[r2SCAN with HSE06's shift] amorphous Si0.66Zr0.22Ba0.12O0.481N0.933 (remark: a learned potential made the glass): calculated Tauc bandgap E_g = 3.55 eV, refractive index at 633 nm = 2.075
[r2SCAN] amorphous B41H23N21Si15 (mass density 1.974 g cm⁻³) (remark: a learned potential made the glass): dielectric constant κ (static) = 7.66